DFT results

crystal  symmetry  theory  result
Co₃Pt₃Al₂ intermetallic  Fmmm  optB86b-vdW  DOS within ~0.2 eV of EF 1.113 states/eV per atom; spin polarisation in the vicinity of the Fermi level -68.99 %; largest local magnetic moment (spin contribution) 1.517 Bohr magnetons
PtWSe₂Te₂  Pm  vdW-DF-cx  DOS within ~0.2 eV of EF 0.459 states/eV per atom